Calculated properties

compound & space group & theory & result \\
\hline
Na$_{2}$LiGdI$_{6}$ & C2, #5 & r2SCAN+rVV10 & Li–I nearest-neighbor distance 3.00 Å; Gd–I nearest-neighbor distance 3.05 Å; Na–I nearest-neighbor distance 3.13 Å \\
Gd3NbO7 & Pnma & r2SCAN & ΔE to next VB (same spin) 0.09 eV \\
POF & Pna21 & r2SCAN+rVV10 & number of electrons in occupied 3p states per P atom 1.7; band center ε_3p − E$_{VBM}$ of occupied P states -4.73 eV; number of electrons in occupied 2p states per O atom 4.6; band center ε_2p − E$_{VBM}$ of occupied O states -5.15 eV; number of electrons in occupied 2p states per F atom 5.4; band center ε_2p − E$_{VBM}$ of occupied F states -6.16 eV \\
KYMgBr$_{6}$ & P$\bar{3}$1c, #163 & r2SCAN+rVV10 & m$_{e}$* (∥ ab) 2.2 m0; electron effective mass along [001] 8.7 m0 \\
Cs$_{3}$Sn$_{2}$I$_{5}$Cl$_{2}$ & I4/mmm, #139 & r2SCAN+rVV10 & energy above the ground-state hull 64 meV/atom; cohesive energy 2.91 eV per atom; mass per unit volume 3.98 g/cc; energy of formation including the spin-orbit interaction -1.302 eV per atom \\
TaVW$_{4}$Mo$_{2}$ & P$\bar{4}$m2, #115 & r2SCAN & V–Mo nearest-neighbor distance 2.72 Å; V–W nearest-neighbor distance 2.72 Å; W–Mo nearest-neighbor distance 2.72 Å; W–W nearest-neighbor distance 2.72 Å; Ta–Mo nearest-neighbor distance 2.75 Å \\
La$_{12}$MgGe$_{5}$ & Immm, #71 & r2SCAN & formation energy -0.56 eV per atom \\
MgGa$_{2}$Ge$_{2}$ & P$\bar{3}$m1, #164 & r2SCAN & V$_{zz}$ at the Mg nucleus 0.17 ×10²¹ V/m²; quadrupole asymmetry parameter for magnesium 0.00; magnitude of C$_{Q}$(Mg) 0.828 MHz; max. NQR freq. (Mg) 0.248 MHz; V$_{zz}$ at the Ga nucleus 3.67 ×10²¹ V/m²; quadrupole asymmetry parameter for gallium 0.00 \\